DFT results

compound  space group  case  method  computed energy band gap [eV]
orthorhombic ScGeSe₃  Cmc2₁, orthorhombic  -  rVV10  0.00
(010)-oriented orthorhombic GaAlAsSb surface  Pmm2, orthorhombic  film 14.6 angstroms in thickness  HSE06 hybrid DFT  1.03
(112̄0)-oriented rhombohedral Zr₃NbC₂N₂ surface  R3̄m, rhombohedral  film 6.4 angstroms in thickness  HSE06 hybrid DFT  0.00
(112̄0)-oriented hexagonal CaVGe₃ surface  P6₃/mmc, hexagonal  film 12.3 angstroms in thickness  HISS  0.00
(112̄0)-oriented rhombohedral Mg₂HgZn₂Se₅ surface  R3m, rhombohedral  film 6.2 angstroms in thickness  HSE06 hybrid DFT  2.61
TiCr3Te8  R-3m  sheet, 1 layer  rev-vdW-DF2  0.00
LaNiO6I  P312  (11-20) surface, 10.4 Å film  HSE12s  1.86
Y2Ni2Sn  Immm  (010) surface, 5.6 Å film  HSE12  0.00
(100)-oriented tetragonal Gd₂Au₂Sn surface  P4/mbm, tetragonal  film 3.9 angstroms in thickness  HSE03  0.00
monoclinic Ag₂Cu₃Al  P2/m, monoclinic  -  GGA-PBEsol  0.00
(101)-oriented tetragonal NbRu₃Ge₂ surface  P4/mmm, tetragonal  film 8.6 angstroms in thickness  GGA-PBEsol  0.00
hexagonal MnCoGe  P6₃/mmc, hexagonal  -  HSE06 hybrid DFT  0.00
trigonal Ba₂SrFeSn₂O₉  P3m1, trigonal  -  HSE06 hybrid DFT  0.00
ZnInNO  Pca21  (100) surface, 8.8 Å film  HISS  2.12
K2SCl4Br2  I4/m  (101) surface, 17.0 Å film  HSEsol  2.66
hexagonal Ni₅Si  P6̄2m, hexagonal  -  HSE06 hybrid DFT  0.00
Pt3GeBi5  P31m  -  HSE06 hybrid DFT  0.00
ScPt3Ga3  R-3  (10-11) surface, 11.0 Å film  GGA-PBEsol  0.00
Cs3Bi3S3Te2Se  Cm  -  GGA-PBEsol  1.18
TaNiSi  Pnma  -  HSE06 hybrid DFT  0.00
CsPdBr3  C2/c  -  HSE06 hybrid DFT  2.35
rhombohedral Lu₃Te₂SeH₃  R32, rhombohedral  -  DSH  2.29
(010)-oriented orthorhombic Sr₂CeO₄ surface  Pbam, orthorhombic  film 15.4 angstroms in thickness  HSE06 hybrid DFT  3.97
triclinic Mo₄W₅Ir₃Pt₃Al₉  P1, triclinic  -  r2SCAN meta-GGA  0.00